| compound | symmetry | method | result |
|---|---|---|---|
| tetragonal Ga3 La2 Pd4 Zn1 | P-4m2 | r²SCAN | unscreened intraband plasma energy 4.20 eV; lowest principal unscreened plasma frequency 3.03 eV; energy of the lowest plasmon mode 12.04 eV; plasmonic FOM (−Re ε/Im ε) at 633 nm 0.52; solar absorptance of an opaque sample 35 %; VLT (10 nm film) 36 % |
| tetragonal Ca2 In1 Pt1 | P4/mmm | r²SCAN | V_zz(Ca) 0.40 ×10²¹ V/m²; asymmetry parameter η of the Ca EFG tensor 0.00; magnitude of C_Q(Ca) 0.391 MHz; highest nuclear quadrupole resonance frequency of calcium 0.084 MHz; V_zz(In) -4.67 ×10²¹ V/m²; asymmetry parameter η of the In EFG tensor 0.00 |
| tetragonal Ag4 La5 Ni1 | P4/mmm | r²SCAN | ε_2^inter(0.5 eV) 54; ε_2^inter(0.75 eV) 26; ε_2^inter(1 eV) 18; ε_2^inter(1.25 eV) 16; ε_2^inter(1.5 eV) 15; ε_2^inter(2 eV) 14 |
| orthorhombic O10 Sn3 Ti2 | Cmm2 | r²SCAN | mean Bader charge on titanium atoms 2.40 e; mean Bader charge on tin atoms 2.62 e; mean Bader charge on oxygen atoms -1.27 e |